DFT results

Crystal & System & Theory & Remark & Energy change of the surface reaction, each species adsorbed on its own [eV] \\
\hline
reaction Rh(hfac)(CO)2* + H* → Rh(CO)2* + Hhfac* on Rh(111) & Hhfac: hexafluoroacetylacetone (enol), hfac: hexafluoroacetylacetonate & rev-vdW-DF2 & this method puts whole depositions too far uphill & 0.20 \\